Computed values

Q: What does ωB97X-D3(BJ) give for gaseous CFCl⁺ (doublet, cation of: chlorofluoromethylene)?
A: The Hirshfeld charge q(C) is 0.39 e, the Hirshfeld charge q(F) is 0.16 e, the Hirshfeld charge q(Cl) is 0.45 e, the Hirshfeld Nα − Nβ for the C atom is 0.68, the Hirshfeld Nα − Nβ for the F atom is 0.13 and the Hirshfeld Nα − Nβ for the Cl atom is 0.20.

Q: What does ωB97X-D3(BJ) give for gaseous CHF2Br (name: bromodifluoromethane)?
A: The Hirshfeld charge q(C) is 0.13 e, the Hirshfeld charge q(H) is 0.07 e, the partial charge per F atom (Hirshfeld) is -0.08 e and the Hirshfeld charge q(Br) is -0.03 e.

Q: What does ωB97X-D3(BJ) give for gaseous HCOF⁻ (doublet, anion of: formyl fluoride) (remark: the ion is at best metastable)?
A: The Hirshfeld charge q(C) is -0.20 e, the Hirshfeld charge q(O) is -0.47 e, the Hirshfeld charge q(H) is -0.03 e, the Hirshfeld charge q(F) is -0.31 e, the Hirshfeld Nα − Nβ for the C atom is 0.56 and the Hirshfeld Nα − Nβ for the O atom is 0.28.

Task: estimate the ωB97X-D3(BJ) result for gaseous CHClBrI (name: bromochloroiodomethane).
Answer: Hirshfeld charge q(C) -0.06 e, Hirshfeld charge q(H) 0.07 e, Hirshfeld charge q(Cl) -0.02 e, Hirshfeld charge q(Br) -0.01 e and Hirshfeld charge q(I) 0.03 e

Task: estimate the ωB97X-D3(BJ) result for gaseous CHCl2I⁻ (doublet, in loosely held pieces, anion of: dichloroiodomethane).
Answer: Hirshfeld charge q(C) -0.09 e, Hirshfeld charge q(H) 0.04 e, partial charge per Cl atom (Hirshfeld) -0.05 e, Hirshfeld charge q(I) -0.85 e, Hirshfeld Nα − Nβ for the C atom 0.66 and Hirshfeld Nα − Nβ for the H atom 0.04

Task: estimate the ωB97X-D3(BJ) result for gaseous CI4⁺ (doublet, rearranged, cation of: tetraiodomethane).
Answer: Hirshfeld charge q(C) -0.13 e, lowest Hirshfeld partial charge on any I atom 0.18 e, most positive stockholder (Hirshfeld) charge of any I atom 0.39 e, Hirshfeld Nα − Nβ for the C atom 0.02, minimum Hirshfeld spin population on any I atom 0.00 and maximum Hirshfeld net spin (α − β) at any one iodine centre 0.49

Task: estimate the ωB97X-D3(BJ) result for gaseous CHCl2Br (name: bromodichloromethane).
Answer: Hirshfeld charge q(C) -0.01 e, Hirshfeld charge q(H) 0.07 e, partial charge per Cl atom (Hirshfeld) -0.02 e and Hirshfeld charge q(Br) -0.01 e

Q: What does ωB97X-D3(BJ) give for gaseous COF2⁺ (doublet, cation of: carbonyl fluoride)?
A: The Hirshfeld charge q(C) is 0.51 e, the Hirshfeld charge q(O) is 0.21 e, the partial charge per F atom (Hirshfeld) is 0.14 e, the Hirshfeld Nα − Nβ for the C atom is 0.04, the Hirshfeld Nα − Nβ for the O atom is 0.89 and the Hirshfeld spin on each F is 0.04.

Task: estimate the ωB97X-D3(BJ) result for gaseous CH2 (name: methylene).
Answer: Hirshfeld charge q(C) -0.12 e, partial charge per H atom (Hirshfeld) 0.06 e, Hirshfeld Nα − Nβ for the C atom 1.76 and Hirshfeld spin on each H 0.12

Q: What does ωB97X-D3(BJ) give for gaseous CBr2I⁺ (singlet, cation of: dibromoiodomethyl radical)?
A: The Hirshfeld charge q(C) is 0.02 e, the partial charge per Br atom (Hirshfeld) is 0.29 e and the Hirshfeld charge q(I) is 0.39 e.

Q: What does ωB97X-D3(BJ) give for gaseous CHBr (name: bromomethylene) (remark: a ground state's spin is unsure)?
A: The Hirshfeld charge q(C) is -0.10 e, the Hirshfeld charge q(H) is 0.05 e and the Hirshfeld charge q(Br) is 0.05 e.

Q: What does ωB97X-D3(BJ) give for gaseous CClI3 (name: chlorotriiodomethane)?
A: The Hirshfeld charge q(C) is -0.09 e, the Hirshfeld charge q(Cl) is -0.01 e and the partial charge per I atom (Hirshfeld) is 0.04 e.

Task: estimate the ωB97X-D3(BJ) result for gaseous CH3 (name: methyl radical).
Answer: Hirshfeld charge q(C) -0.13 e, partial charge per H atom (Hirshfeld) 0.04 e, Hirshfeld Nα − Nβ for the C atom 0.84 and Hirshfeld spin on each H 0.05

Q: What does ωB97X-D3(BJ) give for gaseous CH2ClBr⁻ (doublet, in loosely held pieces, anion of: bromochloromethane)?
A: The Hirshfeld charge q(C) is -0.13 e, the partial charge per H atom (Hirshfeld) is 0.04 e, the Hirshfeld charge q(Cl) is -0.09 e, the Hirshfeld charge q(Br) is -0.86 e, the Hirshfeld Nα − Nβ for the C atom is 0.73 and the Hirshfeld spin on each H is 0.04.

Q: What does ωB97X-D3(BJ) give for gaseous CFBr2⁺ (singlet, cation of: dibromofluoromethyl radical)?
A: The Hirshfeld charge q(C) is 0.20 e, the Hirshfeld charge q(F) is 0.08 e and the partial charge per Br atom (Hirshfeld) is 0.36 e.

Task: estimate the ωB97X-D3(BJ) result for gaseous CH3I⁺ (doublet, cation of: iodomethane).
Answer: Hirshfeld charge q(C) -0.04 e, partial charge per H atom (Hirshfeld) 0.10 e, Hirshfeld charge q(I) 0.73 e, Hirshfeld Nα − Nβ for the C atom 0.03, Hirshfeld spin on each H 0.00 and Hirshfeld Nα − Nβ for the I atom 0.94

Q: What does ωB97X-D3(BJ) give for gaseous CHFCl⁻ (singlet, anion of: chlorofluoromethyl radical)?
A: The Hirshfeld charge q(C) is -0.35 e, the Hirshfeld charge q(H) is -0.04 e, the Hirshfeld charge q(F) is -0.23 e and the Hirshfeld charge q(Cl) is -0.38 e.

Q: What does ωB97X-D3(BJ) give for gaseous CClBr2I⁺ (doublet, rearranged, cation of: dibromochloroiodomethane) (remark: the ion is at best metastable)?
A: The Hirshfeld charge q(C) is -0.02 e, the Hirshfeld charge q(Cl) is 0.11 e, the lowest Hirshfeld partial charge on any Br atom is 0.14 e, the most positive stockholder (Hirshfeld) charge of any Br atom is 0.27 e, the Hirshfeld charge q(I) is 0.50 e and the Hirshfeld Nα − Nβ for the C atom is 0.02.

Task: estimate the ωB97X-D3(BJ) result for gaseous CCl2Br2⁺ (doublet, rearranged, cation of: dibromodichloromethane) (remark: the ion is at best metastable).
Answer: Hirshfeld charge q(C) 0.04 e, partial charge per Cl atom (Hirshfeld) 0.13 e, partial charge per Br atom (Hirshfeld) 0.35 e, Hirshfeld Nα − Nβ for the C atom 0.02, Hirshfeld spin on each Cl 0.00 and Hirshfeld spin on each Br 0.49

Q: What does ωB97X-D3(BJ) give for gaseous CF3Cl⁺ (doublet, cation of: chlorotrifluoromethane)?
A: The Hirshfeld charge q(C) is 0.44 e, the partial charge per F atom (Hirshfeld) is 0.10 e, the Hirshfeld charge q(Cl) is 0.27 e, the Hirshfeld Nα − Nβ for the C atom is 0.00, the Hirshfeld spin on each F is 0.00 and the Hirshfeld Nα − Nβ for the Cl atom is 1.00.

Task: estimate the ωB97X-D3(BJ) result for gaseous HNC⁺ (doublet, cation of: hydrogen isocyanide).
Answer: Hirshfeld charge q(C) 0.58 e, net Hirshfeld charge on the NH fragment 0.42 e, Hirshfeld Nα − Nβ for the C atom 1.05 and sum of Hirshfeld atomic spin populations over the NH group -0.05

Q: What does ωB97X-D3(BJ) give for gaseous CI⁺ (singlet, cation of: iodomethylidyne radical)?
A: The Hirshfeld charge q(C) is 0.24 e and the Hirshfeld charge q(I) is 0.76 e.

Task: estimate the ωB97X-D3(BJ) result for gaseous CHClI⁺ (singlet, cation of: chloroiodomethyl radical).
Answer: Hirshfeld charge q(C) 0.10 e, Hirshfeld charge q(H) 0.13 e, Hirshfeld charge q(Cl) 0.29 e and Hirshfeld charge q(I) 0.48 e

Task: estimate the ωB97X-D3(BJ) result for gaseous CF2ClI (name: chlorodifluoroiodomethane).
Answer: Hirshfeld charge q(C) 0.12 e, partial charge per F atom (Hirshfeld) -0.07 e, Hirshfeld charge q(Cl) -0.02 e and Hirshfeld charge q(I) 0.04 e

Q: What does ωB97X-D3(BJ) give for gaseous COCl2⁺ (doublet, cation of: carbonyl chloride)?
A: The Hirshfeld charge q(C) is 0.23 e, the Hirshfeld charge q(O) is 0.13 e, the partial charge per Cl atom (Hirshfeld) is 0.32 e, the Hirshfeld Nα − Nβ for the C atom is 0.01, the Hirshfeld Nα − Nβ for the O atom is 0.78 and the Hirshfeld spin on each Cl is 0.10.

Task: estimate the ωB97X-D3(BJ) result for gaseous CFClBrI (name: bromochlorofluoroiodomethane).
Answer: Hirshfeld charge q(C) 0.04 e, Hirshfeld charge q(F) -0.07 e, Hirshfeld charge q(Cl) -0.01 e, Hirshfeld charge q(Br) 0.00 e and Hirshfeld charge q(I) 0.04 e

Q: What does ωB97X-D3(BJ) give for gaseous CF3 (name: trifluoromethyl radical)?
A: The Hirshfeld charge q(C) is 0.20 e, the partial charge per F atom (Hirshfeld) is -0.07 e, the Hirshfeld Nα − Nβ for the C atom is 0.68 and the Hirshfeld spin on each F is 0.11.